Q: What does r2SCAN give for Sn at the coincidence interface of Rh(111) with Ti-terminated TiN(111) (most stable site, one solute atom per 1.00 nm², matched at 16:13 surface cells, rotated by 13.9°, TiN strained by -0.4% and -0.4%) (remark: an idealized interface, with no sites tried inside the TiN)?
A: The distance from the Sn solute to the nearest Rh atom is 2.71 angstrom, the Bader charge of the Sn solute is 0.81 e, the m_Hirshfeld of the Sn solute is 0.00 μB and the V_Voronoi of the Sn solute is 14.9 Å3.